Computed values

| crystal | symmetry | method | result |
|---|---|---|---|
| IrMg2Li | #225 | DFT-r2SCAN | free-carrier plasma frequency 5.76 eV; root-mean-square Fermi velocity 8.18 ×10⁵ m/s; product of resistivity and mean free path 12.7 ×10⁻¹⁶ Ω m² |
| C14 Laves phase BaNa2 | #194 | DFT-r2SCAN | free-carrier plasma frequency 2.15 eV; root-mean-square Fermi velocity 3.49 ×10⁵ m/s; product of resistivity and mean free path 39.9 ×10⁻¹⁶ Ω m²; minimum plasma energy ħω_p 1.64 eV; maximum plasma frequency 2.36 eV; ρλ along the most favorable axis 34.1 ×10⁻¹⁶ Ω m² |
| Ag7Te | #225 | DFT-r2SCAN | free-carrier plasma frequency 5.22 eV; root-mean-square Fermi velocity 10.0 ×10⁵ m/s; product of resistivity and mean free path 19.0 ×10⁻¹⁶ Ω m² |
| UAs2 | #129 | DFT-r2SCAN | free-carrier plasma frequency 1.61 eV; root-mean-square Fermi velocity 2.14 ×10⁵ m/s; product of resistivity and mean free path 49.1 ×10⁻¹⁶ Ω m²; minimum plasma energy ħω_p 0.89 eV; maximum plasma frequency 1.87 eV; ρλ along the most favorable axis 37.2 ×10⁻¹⁶ Ω m² |
| Ti8Ni3Pd | P4/mmm | DFT-r2SCAN | free-carrier plasma frequency 4.09 eV; root-mean-square Fermi velocity 3.83 ×10⁵ m/s; product of resistivity and mean free path 11.5 ×10⁻¹⁶ Ω m²; minimum plasma energy ħω_p 3.12 eV; maximum plasma frequency 4.50 eV; ρλ along the most favorable axis 9.59 ×10⁻¹⁶ Ω m² |
| MgPt2Cu | I4/mmm | DFT-r2SCAN | free-carrier plasma frequency 6.69 eV; root-mean-square Fermi velocity 8.62 ×10⁵ m/s; product of resistivity and mean free path 9.68 ×10⁻¹⁶ Ω m²; minimum plasma energy ħω_p 6.27 eV; maximum plasma frequency 6.89 eV; ρλ along the most favorable axis 9.10 ×10⁻¹⁶ Ω m² |
| BaSrAl | I4mm | DFT-r2SCAN | free-carrier plasma frequency 3.07 eV; root-mean-square Fermi velocity 4.72 ×10⁵ m/s; product of resistivity and mean free path 26.7 ×10⁻¹⁶ Ω m²; minimum plasma energy ħω_p 2.36 eV; maximum plasma frequency 3.36 eV; ρλ along the most favorable axis 22.7 ×10⁻¹⁶ Ω m² |
| PtNi3Co | #11 | DFT-r2SCAN | free-carrier plasma frequency 5.15 eV; root-mean-square Fermi velocity 3.14 ×10⁵ m/s; product of resistivity and mean free path 8.57 ×10⁻¹⁶ Ω m²; minimum plasma energy ħω_p 4.96 eV; maximum plasma frequency 5.30 eV; ρλ along the most favorable axis 7.33 ×10⁻¹⁶ Ω m² |
| PaNi2TeO8 | #65 | r2SCAN+U | free-carrier plasma frequency 1.67 eV; root-mean-square Fermi velocity 2.39 ×10⁵ m/s; product of resistivity and mean free path 46.1 ×10⁻¹⁶ Ω m²; minimum plasma energy ħω_p 1.08 eV; maximum plasma frequency 2.04 eV; ρλ along the most favorable axis 32.8 ×10⁻¹⁶ Ω m² |
| BiY6As4 | #63 | r2SCAN+rVV10 | free-carrier plasma frequency 2.03 eV; root-mean-square Fermi velocity 3.58 ×10⁵ m/s; product of resistivity and mean free path 46.4 ×10⁻¹⁶ Ω m²; minimum plasma energy ħω_p 1.18 eV; maximum plasma frequency 2.43 eV; ρλ along the most favorable axis 33.4 ×10⁻¹⁶ Ω m² |
| Sn3Pd5 | #65 | DFT-r2SCAN | free-carrier plasma frequency 5.53 eV; root-mean-square Fermi velocity 7.70 ×10⁵ m/s; product of resistivity and mean free path 12.9 ×10⁻¹⁶ Ω m²; minimum plasma energy ħω_p 4.83 eV; maximum plasma frequency 6.41 eV; ρλ along the most favorable axis 9.72 ×10⁻¹⁶ Ω m² |
| TaHf3Sb | #12 | DFT-r2SCAN | free-carrier plasma frequency 2.65 eV; root-mean-square Fermi velocity 2.75 ×10⁵ m/s; product of resistivity and mean free path 20.7 ×10⁻¹⁶ Ω m²; minimum plasma energy ħω_p 1.62 eV; maximum plasma frequency 3.26 eV; ρλ along the most favorable axis 14.2 ×10⁻¹⁶ Ω m² |
| SrPd3P | Cm | DFT-r2SCAN | free-carrier plasma frequency 2.99 eV; root-mean-square Fermi velocity 4.79 ×10⁵ m/s; product of resistivity and mean free path 28.3 ×10⁻¹⁶ Ω m²; minimum plasma energy ħω_p 2.57 eV; maximum plasma frequency 3.22 eV; ρλ along the most favorable axis 23.6 ×10⁻¹⁶ Ω m² |
| Zn3Cr4Ta2N3 | #15 | DFT-r2SCAN | free-carrier plasma frequency 1.54 eV; root-mean-square Fermi velocity 1.64 ×10⁵ m/s; product of resistivity and mean free path 36.3 ×10⁻¹⁶ Ω m²; minimum plasma energy ħω_p 0.92 eV; maximum plasma frequency 1.83 eV; ρλ along the most favorable axis 26.1 ×10⁻¹⁶ Ω m² |
| Co2Rh2IrPt2 | C2/m | DFT-r2SCAN | free-carrier plasma frequency 3.96 eV; root-mean-square Fermi velocity 2.75 ×10⁵ m/s; product of resistivity and mean free path 10.0 ×10⁻¹⁶ Ω m²; minimum plasma energy ħω_p 3.67 eV; maximum plasma frequency 4.20 eV; ρλ along the most favorable axis 9.18 ×10⁻¹⁶ Ω m² |
| Pt6HfSc5 | #71 | DFT-r2SCAN | free-carrier plasma frequency 6.21 eV; root-mean-square Fermi velocity 6.51 ×10⁵ m/s; product of resistivity and mean free path 8.89 ×10⁻¹⁶ Ω m²; minimum plasma energy ħω_p 5.73 eV; maximum plasma frequency 6.55 eV; ρλ along the most favorable axis 8.07 ×10⁻¹⁶ Ω m² |
| Bi2InHf | #166 | r2SCAN+rVV10 | free-carrier plasma frequency 5.84 eV; root-mean-square Fermi velocity 10.4 ×10⁵ m/s; product of resistivity and mean free path 15.3 ×10⁻¹⁶ Ω m²; minimum plasma energy ħω_p 1.39 eV; maximum plasma frequency 7.09 eV; ρλ along the most favorable axis 10.4 ×10⁻¹⁶ Ω m² |
| Mo5Nb | #12 | DFT-r2SCAN | free-carrier plasma frequency 7.63 eV; root-mean-square Fermi velocity 8.43 ×10⁵ m/s; product of resistivity and mean free path 7.50 ×10⁻¹⁶ Ω m²; minimum plasma energy ħω_p 7.42 eV; maximum plasma frequency 7.80 eV; ρλ along the most favorable axis 7.37 ×10⁻¹⁶ Ω m² |
| Au2PdCs3Br9 | #164 | r2SCAN+rVV10 | free-carrier plasma frequency 3.19 eV; root-mean-square Fermi velocity 7.43 ×10⁵ m/s; product of resistivity and mean free path 37.2 ×10⁻¹⁶ Ω m²; minimum plasma energy ħω_p 3.15 eV; maximum plasma frequency 3.26 eV; ρλ along the most favorable axis 35.9 ×10⁻¹⁶ Ω m² |
| Mg3CaBa2 | #123 | DFT-r2SCAN | free-carrier plasma frequency 3.68 eV; root-mean-square Fermi velocity 5.10 ×10⁵ m/s; product of resistivity and mean free path 19.7 ×10⁻¹⁶ Ω m²; minimum plasma energy ħω_p 3.33 eV; maximum plasma frequency 3.84 eV; ρλ along the most favorable axis 18.1 ×10⁻¹⁶ Ω m² |
| LaGe | Cmcm | DFT-r2SCAN | free-carrier plasma frequency 2.93 eV; root-mean-square Fermi velocity 3.76 ×10⁵ m/s; product of resistivity and mean free path 22.3 ×10⁻¹⁶ Ω m²; minimum plasma energy ħω_p 2.46 eV; maximum plasma frequency 3.26 eV; ρλ along the most favorable axis 18.8 ×10⁻¹⁶ Ω m² |
| BaCa10Mg2 | Fmmm | DFT-r2SCAN | free-carrier plasma frequency 2.81 eV; root-mean-square Fermi velocity 3.31 ×10⁵ m/s; product of resistivity and mean free path 22.9 ×10⁻¹⁶ Ω m²; minimum plasma energy ħω_p 2.55 eV; maximum plasma frequency 3.21 eV; ρλ along the most favorable axis 18.7 ×10⁻¹⁶ Ω m² |
| Sr3In2Ga4 | C2/m | DFT-r2SCAN | free-carrier plasma frequency 3.65 eV; root-mean-square Fermi velocity 5.94 ×10⁵ m/s; product of resistivity and mean free path 23.5 ×10⁻¹⁶ Ω m²; minimum plasma energy ħω_p 2.67 eV; maximum plasma frequency 4.18 eV; ρλ along the most favorable axis 17.6 ×10⁻¹⁶ Ω m² |
| Pb6As2PI3 | C2/m | r2SCAN+rVV10 | free-carrier plasma frequency 0.66 eV; root-mean-square Fermi velocity 4.22 ×10⁵ m/s; product of resistivity and mean free path 510 ×10⁻¹⁶ Ω m²; minimum plasma energy ħω_p 0.51 eV; maximum plasma frequency 0.72 eV; ρλ along the most favorable axis 441 ×10⁻¹⁶ Ω m² |